First-principles data

compound  case  functional  remark  overall reaction energy from the free gas molecule and guest-free glass to the product (negative if downhill) [eV]
amorphous InGaZnO4  reaction Ga-O + H2 → Ga-H + H-O of one molecule with one Ga-O bond, at one 2.01 Å bond picked as typical, with the attacked Ga bonded to 5 O, and the leaving O to 2 Ga and 2 Zn at angles of 89°, 106° and 126° to the bond  PBE0-D3(BJ) on r2SCAN+rVV10 geometries  the same calculation in r2SCAN+rVV10 missed its lab check on reaction energies; a learned potential made the glass; other bonds change too; the search is unsure in glasses with a metal; reducing the cations instead may be far more favourable  1.09